Simulation summary

Q: What does DFT-PBE give for orthorhombic Ba1 Ca1 Cu2 O4 in Amm2, no. 38 (pressure: 2 GPa)?
A: The maximum first-shell Ca–neighbour separation r_max is 2.720 Å and the volume change is -2.440 %.

Q: What does DFT-PBEsol give for cubic Ge1 Ru1 in F4̄3m, no. 216?
A: The E − E(P213) is 940.1 meV atom⁻¹.

Q: What does RPBE give for HfZrGe2O8 in Cm?
A: The calculated electronic band gap is 2.91 eV.

Q: What does vdW-DF-cx give for cubic Ni1 Pt1 Si1 in F4̄3m, no. 216?
A: The electronic DOS g(EF) is 0.585 states/eV per atom and the Fermi-surface average of vF is 6.814 10⁵ m/s.

Task: estimate the HSE06@PBE result for a sheet of MgPbO2.
Answer: calculated electronic band gap 3.14 eV

Q: What does DFT-PBEsol give for tetragonal Co3 Ni3 Ru2 in P4̄m2, no. 115 (fixed Fe₂Co₃Ni₃ cell)?
A: The mean NN distance is 2.453 Å and the average distance from the Ru site to its 12 nearest neighbors is 2.463 Å.

Q: What does GLLB-SC give for β-tetraphosphorus pentasulfide (+1.5% strain applied along the [001] axis) (remark: doubtful)?
A: The me* is 0.91 mₑ.

Task: estimate the PBE+D3(BJ) result for orthorhombic Al1 B3 N4 in Imm2, no. 44 (pressure: 4 GPa).
Answer: atomic volume 9.4 Å^3/atom